Calculated properties

* titanium disilicide (TiSi2) in Fddd, interstitial bromine (Br_{i}) diffusion, at the rate-limiting saddle point for three-dimensional migration, Br adjacent to 2 Ti and 6 Si, host Si shifted off the lattice sites, while at equilibrium Br replaces one Si and pushes it out: r2SCAN Br Bader charge -0.85 e, Br Bader volume 18.4 Å³
* pristine molybdenum (110) substrate, Br atom (bonded to H, and to 2 Mo of the surface) of intact adsorbed HBr, adsorbed at a surface density of 0.89 × 10¹⁴ per cm²: r2SCAN on r2SCAN+rVV10 geometries (remark: at best metastable, as a reacted form is lower) net Bader charge of the bromine atom in the ground state -0.21 e, net Bader charge of the core-ionized bromine atom, core-hole charge included 0.08 e, gain in QTAIM electron population of the adsorbate due to the core hole (exaggerates the charge transfer) 0.78
* TiN(111) with a complete O monolayer at the would-be N positions and 1/3 ML of H bound to O, Br atom (bonded to Hf; accepting an H bond from O; one of 4 alike) of intact adsorbed HfBr4, adsorbed at a surface density of 1.08 × 10¹⁴ per cm²: r2SCAN on r2SCAN+rVV10 geometries (remark: an idealized termination) net Bader charge of the bromine atom in the ground state -0.58 e, net Bader charge of the core-ionized bromine atom, core-hole charge included 0.06 e, gain in QTAIM electron population of the adsorbate due to the core hole (exaggerates the charge transfer) 0.44, range (max − min) of Br 3d5/2 shifts over like atoms in the initial-state approximation 0.32 eV
* β-Si3N4(0001) (6.0 NH2/nm², 6.0 NH/nm²), Br atom (no bond to the surface; accepting 4 H bonds from N) of reacted HBr (split into Br (with no bond to the surface) and H (on N)), adsorbed at a surface density of 0.67 × 10¹⁴ per cm²: r2SCAN on r2SCAN+rVV10 geometries (remark: other products may be lower) net Bader charge of the bromine atom in the ground state -0.78 e, net Bader charge of the core-ionized bromine atom, core-hole charge included 0.05 e, gain in QTAIM electron population of the adsorbate due to the core hole (exaggerates the charge transfer) 0.17
* OH-terminated m-ZrO2(-111) (4.5 bridging OH nm⁻²), Br atom (bonded to Zr of the surface; accepting 2 H bonds from O) of reacted HBr (split into Br (on Zr) and H (on O)), adsorbed at a surface density of 0.75 × 10¹⁴ per cm²: r2SCAN on r2SCAN+rVV10 geometries (remark: other products may be lower) net Bader charge of the bromine atom in the ground state -0.72 e, net Bader charge of the core-ionized bromine atom, core-hole charge included 0.04 e, gain in QTAIM electron population of the adsorbate due to the core hole (exaggerates the charge transfer) 0.24
* clean (110) surface of RuAl, Br atom (bonded to 2 Ru of the surface) of reacted TiBr4 (split into Br3Ti (on Al and Ru) and Br (on Ru)), adsorbed at a surface density of 1.00 × 10¹⁴ per cm²: r2SCAN on r2SCAN+rVV10 geometries (remark: other products may be lower) net Bader charge of the bromine atom in the ground state -0.47 e, net Bader charge of the core-ionized bromine atom, core-hole charge included -0.02 e, gain in QTAIM electron population of the adsorbate due to the core hole (exaggerates the charge transfer) 0.63
* bare Cu(111), Br atom (bonded to 3 Cu of the surface) of adsorbed atomic Br, coverage 1.14 per nm²: r2SCAN on r2SCAN+rVV10 geometries net Bader charge of the bromine atom in the ground state -0.45 e, net Bader charge of the core-ionized bromine atom, core-hole charge included 0.02 e, gain in QTAIM electron population of the adsorbate due to the core hole (exaggerates the charge transfer) 0.54
* gaseous boron tribromide (BBr3), Br atom (bonded to B; one of 3 alike), single molecule in vacuum: r2SCAN on r2SCAN+rVV10 geometries net Bader charge of the bromine atom in the ground state -0.58 e, net Bader charge of the core-ionized bromine atom, core-hole charge included 0.12 e
* hydroxylated wurtzite ZnO(0001), with 5.6 bridging OH per nm², Br atom (bonded to 2 Zn of the surface; accepting an H bond from O) of reacted HBr (split into Br (on Zn) and H (on O)), coverage 0.92 per nm²: r2SCAN on r2SCAN+rVV10 geometries (remark: the slab has an unscreened polarization field; other products may be lower) net Bader charge of the bromine atom in the ground state -0.66 e, net Bader charge of the core-ionized bromine atom, core-hole charge included 0.05 e, gain in QTAIM electron population of the adsorbate due to the core hole (exaggerates the charge transfer) 0.29
* a-HfO2 (6.7 OH/nm²), Br atom (bonded to Hf; accepting an H bond from O; one of 3 alike) of intact adsorbed HfBr4, adsorbed at a surface density of 0.84 × 10¹⁴ per cm²: r2SCAN on r2SCAN+rVV10 geometries (remark: one small patch, and a learned potential made the glass) net Bader charge of the bromine atom in the ground state -0.64 e, net Bader charge of the core-ionized bromine atom, core-hole charge included 0.08 e, gain in QTAIM electron population of the adsorbate due to the core hole (exaggerates the charge transfer) 0.15, range (max − min) of Br 3d5/2 shifts over like atoms in the initial-state approximation 0.27 eV
* gaseous zirconium tetrabromide (ZrBr4), Br atom (bonded to Zr; one of 4 alike), single molecule in vacuum: r2SCAN on r2SCAN+rVV10 geometries net Bader charge of the bromine atom in the ground state -0.54 e, net Bader charge of the core-ionized bromine atom, core-hole charge included 0.14 e
* clean α-Al2O3(0001) surface, Br atom (bonded to Al of the surface) of reacted SiBr4 (split into Br3Si (on Al and O) and Br (on Al)), adsorbed at a surface density of 0.73 × 10¹⁴ per cm²: r2SCAN on r2SCAN+rVV10 geometries (remark: other products may be lower) net Bader charge of the bromine atom in the ground state -0.83 e, net Bader charge of the core-ionized bromine atom, core-hole charge included 0.04 e, gain in QTAIM electron population of the adsorbate due to the core hole (exaggerates the charge transfer) 0.14
* O-covered Ir(111) (0.25 ML, fcc sites, 2×2), Br atom (bonded to Ir of the surface; one of 2 alike) of reacted Br2 (split into 2 × Br (on Ir)), adsorbed at a surface density of 0.98 × 10¹⁴ per cm²: r2SCAN on r2SCAN+rVV10 geometries (remark: other products may be lower) net Bader charge of the bromine atom in the ground state -0.26 e, net Bader charge of the core-ionized bromine atom, core-hole charge included 0.12 e, gain in QTAIM electron population of the adsorbate due to the core hole (exaggerates the charge transfer) 0.66
* unpassivated germanium (100) in the p(2×2) tilted-dimer structure, Br atom (bonded to Ge of the surface) of reacted HBr (split into Br (on Ge) and H (on Ge)), adsorbed at a surface density of 0.78 × 10¹⁴ per cm²: r2SCAN on r2SCAN+rVV10 geometries (remark: other products may be lower) net Bader charge of the bromine atom in the ground state -0.48 e, net Bader charge of the core-ionized bromine atom, core-hole charge included 0.13 e, gain in QTAIM electron population of the adsorbate due to the core hole (exaggerates the charge transfer) 0.39
* unpassivated silicon (100) in the p(2×2) tilted-dimer structure, Br atom (bonded to Si of the surface; one of 2 alike) of reacted Br2 (split into 2 × Br (on Si)), adsorbed at a surface density of 0.85 × 10¹⁴ per cm²: r2SCAN on r2SCAN+rVV10 geometries (remark: other products may be lower) net Bader charge of the bromine atom in the ground state -0.67 e, net Bader charge of the core-ionized bromine atom, core-hole charge included 0.03 e, gain in QTAIM electron population of the adsorbate due to the core hole (exaggerates the charge transfer) 0.27, range (max − min) of Br 3d5/2 shifts over like atoms in the initial-state approximation 0.16 eV